Calculated properties

Task: estimate the r2SCAN result for tetragonal Sr2Pt3AuAs4 (space group P-4m2, #115).
Answer: L* value 72, CIELAB a* 4, yellowness (b*) 5 and chroma (C*ab) 6

Task: estimate the r2SCAN result for monoclinic Sc2Ti3TaN6 (space group C2/m, #12).
Answer: L* value 87, CIELAB a* -7, yellowness (b*) 56 and chroma (C*ab) 56

Task: estimate the r2SCAN result for La2Rh5InSi2 (space group P4/mbm).
Answer: L* value 74, CIELAB a* 2, yellowness (b*) 5 and chroma (C*ab) 6

Task: estimate the r2SCAN result for tetragonal CaIn5Ga (space group P4/mmm, #123).
Answer: L* value 89, CIELAB a* 2, yellowness (b*) 0.00 and chroma (C*ab) 2